Calculated properties

At the HSE level, orthorhombic In2CdGeSb2As2 in Fmm2 shows an energy of mixing from CdIn2GeAs4 and CdIn2GeSb4 in the I-42m structure of 25.83 meV/atom.

At the rev-vdW-DF2 level, monoclinic In2CdGeSbAs3 in Cm (remark: doubtful: it includes the strain energy of another functional's geometry) shows an energy of mixing from CdIn2GeAs4 and CdIn2GeSb4 in the I-42m structure of 10.31 meV/atom.